Simulation summary

Formula	System	Theory	Remark	Result
180° wall with an (010) wall plane in the polar o-phase (Pca2_1) of HfO2	-1% biaxial strain across the polar axis, wall with polar layers in register and the tetragonal pattern reversed (locally Pbca)	r2SCAN	not checked against measurements	domain-wall energy -48.9 mJ/m²; areal energy barrier for the whole domain wall to move by one step, oxygen not leaving its cation tetrahedron 544.6 mJ/m²; change of P across the DW, with O remaining inside its cation tetrahedron 110.9 μC cm⁻²
180° domain wall on the (10-10) plane in wurtzite Al0.574Mg0.213Ti0.213N	inversion boundary IDB* with zigzag structure, one sample of random alloy disorder on 216 sites	LDA on r2SCAN+rVV10 geometries	not checked against measurements	domain-wall energy 187 mJ/m²; average domain wall migration barrier per unit area for a one-step advance of a flat wall 280 mJ/m²
180° domain wall on the (31-40) plane in wurtzite AlN	kinked IDB*, kink spacing 3½ cells, migrating by kink motion, -1% biaxial strain perpendicular to the polar axis	LDA on r2SCAN+rVV10 geometries	not checked against measurements	domain-wall energy 312 mJ/m²; ΔE‡ for a one-step displacement of the whole domain wall, per wall area 158.6 mJ/m²
180° domain wall on the (21-30) plane in wurtzite CuBr	IDB* with kinks 2.5 u.c. apart, migration step = shift of the existing kinks	HSE06 on r2SCAN+rVV10 geometries	not checked against measurements; the cell's two walls may interact	domain-wall energy 187.9 mJ/m²; ΔE‡ for a one-step displacement of the whole domain wall, per wall area 43.5 mJ/m²
180° domain wall on the (31-40) plane in wurtzite GaN	kinked IDB*, kink spacing 3½ cells, migrating by kink motion, +5% biaxial strain perpendicular to the polar axis	HSE06 on r2SCAN+rVV10 geometries	not checked against measurements	domain-wall energy 255.1 mJ/m²; ΔE‡ for a one-step displacement of the whole domain wall, per wall area 110.1 mJ/m²
the 180° domain wall on (11-20) in wurtzite ZnO	the armchair inversion boundary, at -2% biaxial strain across the polar axis	r2SCAN	not checked against measurements	domain-wall energy 220.3 mJ/m²; ΔE‡ for a one-step displacement of the whole domain wall, per wall area 171.8 mJ/m²; ΔP across the domain wall 186.8 μC cm⁻²
180° wall with an (010) wall plane in the polar o-phase (Pca2_1) of ZrO2	tetragonal pattern kept, polar layers shifted by half a cell, -1% biaxial strain perpendicular to the polar axis	PBEsol	not checked against measurements	domain-wall energy 279.1 mJ/m²; areal energy barrier for the whole domain wall to move by one step, oxygen not leaving its cation tetrahedron 40.4 mJ/m²; change of P across the DW, with O remaining inside its cation tetrahedron 115.4 μC cm⁻²
180° domain wall on the (11-20) plane in wurtzite Ga0.625Sc0.375N	(11-20) armchair IDB, one 240-site random-alloy cell	r2SCAN on r2SCAN+rVV10 geometries	not checked against measurements	domain-wall energy 233 mJ/m²; average domain wall migration barrier per unit area for a one-step advance of a flat wall 155 mJ/m²
180° domain wall on the (21-30) plane in wurtzite Zn0.500Mg0.500O	IDB*, kink density 1 per 2.5 cells, wall displacement via kink migration, single random-alloy realization, 216 sites	r2SCAN+rVV10	not checked against measurements	domain-wall energy 182 mJ/m²
180° domain wall on the (11-20) plane in wurtzite CuI	armchair IDB, +3% biaxial strain in the c-plane	r2SCAN+rVV10	not checked against measurements	domain-wall energy 37.9 mJ/m²; ΔE‡ for a one-step displacement of the whole domain wall, per wall area 61.2 mJ/m²; activationless field for motion of the whole domain wall at 0 K 22 MV/cm; ΔP across the domain wall 49.4 μC cm⁻²
180° domain wall on the (11-20) plane in wurtzite MgSe	armchair IDB, -3% biaxial strain in the c-plane	r2SCAN+rVV10	not checked against measurements	domain-wall energy 126.7 mJ/m²; ΔE‡ for a one-step displacement of the whole domain wall, per wall area 129.9 mJ/m²; ΔP across the domain wall 112.4 μC cm⁻²
180° wall with an (010) wall plane in the polar o-phase (Pca2_1) of Hf0.5Zr0.5O2	with the tetragonal pattern reversed and the polar layers shifted by half a cell, cations ordered in planes that alternate along c, at -1% biaxial strain across the polar axis	PBEsol	not checked against measurements	domain-wall energy 257.8 mJ/m²; areal energy barrier for the whole domain wall to move by one step, oxygen not leaving its cation tetrahedron 446.5 mJ/m²; change of P across the DW, with O remaining inside its cation tetrahedron 115.0 μC cm⁻²
180° domain wall on the (100) plane in tetragonal BaTiO3	with a and b clamped to SrTiO3	PBEsol	not checked against measurements	domain-wall energy 16.2 mJ/m²; ΔE‡ for a one-step displacement of the whole domain wall, per wall area 59.9 mJ/m²; ΔP across the domain wall 83.7 μC cm⁻²
180° domain wall on the (21-30) plane in wurtzite SiC	kinked IDB*, kink spacing 2½ cells, migrating by kink motion, +2% biaxial strain perpendicular to the polar axis	HSE06 on r2SCAN+rVV10 geometries	not checked against measurements	domain-wall energy 490.5 mJ/m²; ΔE‡ for a one-step displacement of the whole domain wall, per wall area 360.0 mJ/m²
180° wall with an (010) wall plane in the polar o-phase (Pca2_1) of Hf0.944Ce0.056O2	tetragonal pattern carried through the wall, polar layers unshifted, one random solid-solution snapshot, N = 216 sites	r2SCAN+rVV10	not checked against measurements	domain-wall energy 404 mJ/m²; mean barrier for the wall to move one step, held flat (with oxygen staying in its cation tetrahedron) 71 mJ/m²
the 180° domain wall on (010) in polar orthorhombic (Pca21) Hf0.250Zr0.750O2	with the tetragonal pattern kept and the polar layers in register, one random arrangement of 216 sites	HSE06 on r2SCAN+rVV10 geometries	not checked against measurements	domain-wall energy 278 mJ/m²; mean barrier for the wall to move one step, held flat (with oxygen staying in its cation tetrahedron) 28 mJ/m²
180° domain wall on the (11-20) plane in wurtzite Zn0.750Cd0.250O	(11-20) armchair IDB, one 240-site random-alloy cell	HSE06 on r2SCAN+rVV10 geometries	not checked against measurements	domain-wall energy 148 mJ/m²; average domain wall migration barrier per unit area for a one-step advance of a flat wall 118 mJ/m²
180° domain wall on the (11-20) plane in wurtzite BeO	armchair IDB, +2% biaxial strain in the c-plane	r2SCAN+rVV10	not checked against measurements	domain-wall energy 239.8 mJ/m²; ΔE‡ for a one-step displacement of the whole domain wall, per wall area 269.7 mJ/m²; activationless field for motion of the whole domain wall at 0 K 32 MV/cm; ΔP across the domain wall 237.6 μC cm⁻²
the 180° domain wall on (11-20) in wurtzite Al0.917Y0.083N	the armchair inversion boundary, one random arrangement of 240 sites	r2SCAN on r2SCAN+rVV10 geometries	not checked against measurements	domain-wall energy 233 mJ/m²; average domain wall migration barrier per unit area for a one-step advance of a flat wall 273 mJ/m²
the 180° domain wall on (10-10) in wurtzite Al0.250In0.750N	the zigzag inversion boundary IDB*, one random arrangement of 216 sites	r2SCAN on r2SCAN+rVV10 geometries	not checked against measurements	domain-wall energy 241 mJ/m²; average domain wall migration barrier per unit area for a one-step advance of a flat wall 460 mJ/m²
180° domain wall on the (11-20) plane in wurtzite Al0.417Ga0.583N	(11-20) armchair IDB, one 240-site random-alloy cell	LDA on r2SCAN+rVV10 geometries	not checked against measurements	domain-wall energy 361 mJ/m²; average domain wall migration barrier per unit area for a one-step advance of a flat wall 326 mJ/m²
180° domain wall on the (10-10) plane in wurtzite AlP	zigzag IDB*, +3% biaxial strain in the c-plane	r2SCAN	not checked against measurements	domain-wall energy 161 mJ/m²; ΔE‡ for a one-step displacement of the whole domain wall, per wall area 390.4 mJ/m²; ΔP across the domain wall 172.9 μC cm⁻²
the 180° domain wall on (010) in polar orthorhombic (Pca21) Hf0.500Zr0.500O2	with the tetragonal pattern reversed and the polar layers in register, which is locally Pbca, one random arrangement of 168 sites	r2SCAN+rVV10	not checked against measurements	domain-wall energy -31 mJ/m²; mean barrier for the wall to move one step, held flat (with oxygen staying in its cation tetrahedron) 590 mJ/m²
180° domain wall on the (11-20) plane in wurtzite Zn0.500Mg0.500O	(11-20) armchair IDB, one 240-site random-alloy cell	r2SCAN+rVV10	not checked against measurements	domain-wall energy 187 mJ/m²; average domain wall migration barrier per unit area for a one-step advance of a flat wall 121 mJ/m²